First-principles data

Q: What does r²SCAN give for the trigonal InGa3P3Sb(11-20) surface (P3m1, trigonal) (film thickness 4.0 Å)?
A: The mean nearest-neighbour distance is 2.353 Å, the geometric slab thickness excluding atomic radii is 2.944 Å and the minimum atomic pair distance r_min is 2.282 Å.

Q: What does r²SCAN give for the trigonal YGa3Al2(10-10) surface (P-3m1, trigonal) (film thickness 11.7 Å)?
A: The γ_surf is 1.00 J/m^2.

Task: estimate the SevenNet-0 (machine-learned potential) result for monoclinic TaNi5 (P2/m, monoclinic).
Answer: Voigt–Reuss–Hill shear modulus 64.87 GPa, polycrystalline Young's modulus (Hill) 177.6 GPa, Poisson's ratio from the Hill-averaged bulk and shear moduli 0.369, polycrystalline P-wave velocity 5.276 km/s, shear sound speed (polycrystalline) 2.407 km/s and Debye characteristic temperature from elastic data 355.5 K

Task: estimate the r2SCAN+D3(BJ) result for a sheet of LaFI2 (P63/mmc) (1 layer).
Answer: ionization potential 6.78 eV